DFT results

crystal  method  remark  segregation energy from the energetically most favorable site in bulk ruthenium (negative if exothermic) [eV]
Sc diffusion along the (11-21)[1-100] symmetric tilt grain boundary in hcp Ru  RPBE  the same calculation in r2SCAN missed its lab check  -0.54